Computed values

Cu in Fm-3m, no. 225, N_i–S_Cu defect pair, 108-site cell, 2.74 Å separation, no common host neighbours, N with 5 Cu neighbours; r²SCAN (remark: not checked against measurements); binding energy E_b (positive values indicate an attractive interaction) -0.227 eV